DFT results

ThPb3 (space group Pm-3m, no. 221), (2 2 1) surface | r2SCAN meta-GGA | E_surf: 0.60 J/m^2
stannane (space group C2/c, no. 15), (1 0 0) surface | r²SCAN+rVV10 | E_surf: 0.08 J/m^2
MgNiIn (space group Fddd), (011) surface, no spin | DFT (PBEsol) | E_surf: 1.11 J/m^2
CaPtSn (space group Pnma), (210) surface | r2SCAN meta-GGA | E_surf: 0.90 J/m^2
Ca12Al14O33 (space group I-4), (100) surface | r2SCAN meta-GGA (remark: may be polar) | E_surf: 1.16 J/m^2
Fe2Rh5Si (space group Pbam, no. 55), (1 0 0) surface | r2SCAN meta-GGA | E_surf: 2.33 J/m^2
Pr2CuAg (space group P4/mmm), (103) surface | r2SCAN meta-GGA | E_surf: 0.99 J/m^2
LaNi3Ge2 (space group Imma), (110) surface, no spin | r2SCAN meta-GGA (remark: perhaps lowered by a distortion) | E_surf: 1.08 J/m^2
SnTe5 (space group P-3m1, no. 164), (10-11) surface | r²SCAN+rVV10 (remark: perhaps lowered by a distortion) | E_surf: 0.32 J/m^2
zinc blende gallium phosphide, (3 3 1) surface | r2SCAN meta-GGA (remark: may be polar) | E_surf: 1.23 J/m^2; vs lab value: GaP (F-43m): surface energy = 2 J/m² (single crystal, (111) face, indentation bend fracture)
PtAgBi2 (space group P-3m1, no. 164), (10-10) surface | r2SCAN meta-GGA | E_surf: 0.63 J/m^2
Ga16Al16BiAs31 (space group Fmm2), (010) surface | r2SCAN meta-GGA | E_surf: 0.76 J/m^2
CuHg2AlTe4 (space group I-4, no. 82), (1 0 1) surface | r²SCAN+rVV10 | E_surf: 0.45 J/m^2
La3Rh7As4 (space group C2/m, no. 12), (1 1 2) surface | r2SCAN meta-GGA | E_surf: 1.08 J/m^2
Sc2GeSe (space group R-3m, no. 166), (10-17) surface | r²SCAN+rVV10 | E_surf: 1.11 J/m^2
Li3AgZn (space group P21/m, no. 11), (1 1 2) surface | r2SCAN meta-GGA | E_surf: 0.75 J/m^2
Ag5Cd3 (space group C2/m, no. 12), (1 1 2) surface | r²SCAN+rVV10 | E_surf: 1.05 J/m^2
Ta3Sb (space group Pm-3n, no. 223), (3 1 0) surface | r²SCAN+rVV10 | E_surf: 2.53 J/m^2
Ag2BeSiS4 (space group I-4), (100) surface | r2SCAN meta-GGA | E_surf: 0.61 J/m^2
MoZnAl2 (space group I4/mmm, no. 139), (1 0 0) surface | r2SCAN meta-GGA | E_surf: 2.15 J/m^2
LaNiCuSn2 (space group P4/nmm), (102) surface, no spin | r2SCAN meta-GGA (remark: perhaps lowered by a distortion) | E_surf: 1.09 J/m^2
Hg3Cd8CrTe12 (space group P1, no. 1), (1 0 -1) surface | r²SCAN+rVV10 | E_surf: 0.34 J/m^2
LiSrSb (space group Pnma, no. 62), (1 0 2) surface | r2SCAN meta-GGA (remark: perhaps lowered by a distortion) | E_surf: 0.65 J/m^2
Na2NiVF7 (space group Imma, no. 74), (0 1 3) surface | r2SCAN meta-GGA (remark: may be polar) | E_surf: 0.66 J/m^2
Nb4Ni5Sn5 (space group I-4), (312) surface, no spin | r2SCAN meta-GGA (remark: may be polar) | E_surf: 1.97 J/m^2
Ba2RhGa (space group R3m, no. 160), (0001) surface | r²SCAN+rVV10 | E_surf: 0.29 J/m^2
MgZn2S3 (space group Fdd2), (100) surface | r²SCAN+rVV10 | E_surf: 0.70 J/m^2
HfTi2N2 (space group Immm, no. 71), (1 0 3) surface | r2SCAN meta-GGA | E_surf: 1.82 J/m^2
Ga2BiAs (space group I-42d, no. 122), (0 0 1) surface | r²SCAN+rVV10 | E_surf: 0.79 J/m^2
Ca3Pt4Cd8 (space group Fm-3m, no. 225), (1 1 1) surface | r2SCAN meta-GGA | E_surf: 0.83 J/m^2
cesium calcium bromide (space group Pnma, no. 62), (2 1 0) surface | r²SCAN+rVV10 | E_surf: 0.27 J/m^2
V3C2 (space group Cmcm, no. 63), (0 0 1) surface | r²SCAN+rVV10 | E_surf: 2.97 J/m^2